DFT results

compound  space group  theory  result
MgHg4Te5  I-4m2  PET-MAD-S 1.6 (machine-learned potential)  cell volume per atom 35.2 Å³/atom
cubic RhCoP  #216  PBEsol+SOC  density of electronic states g(E) within roughly 0.2 eV on either side of the Fermi level 0.444 states/eV per atom